Computed values

formula, space group, theory, r2SCAN gap without SOC [eV], expt.
In2Ca5Sb6, Pbam, r²SCAN, 0.39, band gap 0.64 eV (orthorhombic)
red lead (Pb3O4), -, r²SCAN, 1.53, band gap 2.1 eV (n-type)